Calculations on the lanthanum palladium oxide La2Pd2O5 in P42/m (at 300 K) with r2SCAN yield an intragranular κ_lat along the a axis (grain size 100 nm) of 4.1 W/mK, an intragrain lattice thermal conductivity along b for a grain size of 100 nm of 4.1 W/mK and a lattice thermal conductivity along the c axis within a single 100 nm grain of 6.3 W/mK.
Calculations on gallium tantalate in C2/m (at 300 K) with r2SCAN yield an intragranular κ_lat along the a axis (grain size 100 nm) of 3.6 W/mK, an intragrain lattice thermal conductivity along b for a grain size of 100 nm of 7.1 W/mK and a lattice thermal conductivity along the c axis within a single 100 nm grain of 3.8 W/mK.
With r²SCAN+rVV10, we obtain for CsYbS2 in P63/mmc (at 600 K) an intragranular κ_lat along the a axis (grain size 100 nm) of 2.2 W/mK, an intragrain lattice thermal conductivity along b for a grain size of 100 nm of 2.2 W/mK and a lattice thermal conductivity along the c axis within a single 100 nm grain of 1.0 W/mK.
With r2SCAN, we obtain for the barium calcium silver phosphide BaCaAg2P2 in P-3m1 (at 300 K) an intragranular κ_lat along the a axis (grain size 100 nm) of 2.3 W/mK, an intragrain lattice thermal conductivity along b for a grain size of 100 nm of 2.3 W/mK and a lattice thermal conductivity along the c axis within a single 100 nm grain of 1.4 W/mK.